Computed values

According to r2SCAN, neutral antisite In on the Ru sublattice (next to 6 Ru and 8 Ta) in tetragonal Ta<sub>2</sub>Ru<sub>3</sub>In in P4/mmm (24-site supercell, all Δμ = 0 relative to the elemental phases) has an energy of formation of 2.61 eV. At the r2SCAN level, neutral antisite Pb on the Se sublattice (site 3 of 3) in monoclinic Pb<sub>5</sub>SSe<sub>3</sub>Te in Cm (30-site supercell, all Δμ = 0 relative to the elemental phases) shows an energy of formation of 3.10 eV. According to r2SCAN, the Vac_Na⁰ defect in F6 Na2 Ru1 in P-31m (27 atoms per supercell, pure elements as reference) (remark: doubtful: the reference from which the result counts may be unsound) has an energy of formation of 3.42 eV. At the r2SCAN+D3(BJ) level, neutral antisite As on the Sc sublattice in tetragonal YScAs<sub>2</sub>O<sub>8</sub> in I-4m2 (48-site supercell, all Δμ = 0 relative to the elemental phases) shows an energy of formation of 8.75 eV. At the PBEsol level, a neutral Ni vacancy defect in tetragonal Pt<sub>4</sub>NiAu in P4/mmm (24-site supercell, all Δμ = 0 relative to the elemental phases) (remark: doubtful) shows an energy of formation of 1.32 eV. At the PET-OMAD-S (machine-learned potential) level, neutral antisite Hg on the Zn sublattice (site 1 of 3) in rhombohedral CdHg<sub>3</sub>Zn<sub>3</sub>Te<sub>7</sub> in R3m (42-site supercell, all Δμ = 0 relative to the elemental phases) shows an energy of formation of 0.45 eV. According to AM05, a neutral Ta vacancy defect in a sheet of NiTa<sub>2</sub>S<sub>6</sub> (27-site supercell, all Δμ = 0 relative to the elemental phases) (remark: doubtful: it includes the strain energy of another functional's geometry) has an energy of formation of 6.22 eV. According to r2SCAN, a neutral Sr vacancy defect in orthorhombic SrIrIn<sub>6</sub> in Pmma (32-site supercell, all Δμ = 0 relative to the elemental phases) has an energy of formation of 2.18 eV. According to PBEsol, a neutral Hf vacancy defect (site 2 of 3) in rhombohedral Hf<sub>6</sub>NbC<sub>7</sub> in R-3m (42-site supercell, all Δμ = 0 relative to the elemental phases) has an energy of formation of 9.58 eV. At the PBEsol level, a neutral N vacancy defect (site 2 of 3) in monoclinic Mg<sub>3</sub>MoN<sub>4</sub> in C2/m (48-site supercell, all Δμ = 0 relative to the elemental phases) shows an energy of formation of 3.08 eV. According to r2SCAN, neutral interstitial Cd in tetragonal RbKCd<sub>2</sub>As<sub>2</sub> in P4mm (24-site supercell, all Δμ = 0 relative to the elemental phases) has an energy of formation of 2.41 eV. According to rMS-RPBEl, a neutral O vacancy (site 3 of 3) in SrPdPO5 in C2/c (32-atom cell, from the pure elements) (remark: doubtful: it includes the strain energy of another functional's geometry) has an energy of formation of 3.12 eV. According to HSE06, neutral interstitial Pb in triclinic Pb<sub>6</sub>SSe<sub>4</sub>Te in P1 (36-site supercell, all Δμ = 0 relative to the elemental phases) (remark: doubtful: it includes the strain energy of another functional's geometry) has an energy of formation of 2.07 eV. According to HSE06, a neutral Ni vacancy defect (next to 5 Fe, 4 Ni and 3 Rh) in triclinic Fe<sub>4</sub>Rh<sub>4</sub>Ni<sub>5</sub> in P-1 (26-site supercell, all Δμ = 0 relative to the elemental phases) (remark: doubtful: it includes the strain energy of another functional's geometry) has an energy of formation of 1.75 eV. At the SevenNet-l3i5 (machine-learned potential) level, a neutral Cu vacancy defect (site 4 of 6) in monoclinic Cu<sub>11</sub>Ga<sub>3</sub> in Pm (Ga-rich limit, 28-atom supercell) shows an energy of formation of 0.46 eV. At the HSE06 level, neutral interstitial Sr in tetragonal SrScPd<sub>2</sub>Al in I-4m2 (25-site supercell, all Δμ = 0 relative to the elemental phases) (remark: doubtful: it includes the strain energy of another functional's geometry) shows an energy of formation of 3.80 eV.